{"formula": "Sc2Hf2BiSb", "sg": "I4mm, no. 107", "xc": "r2SCAN", "formation energy [eV/atom]": -0.61}
{"formula": "YBiO3", "sg": "R3c, no. 161", "xc": "MACE-MPA-0 (machine-learned potential)", "formation energy [eV/atom]": -2.52}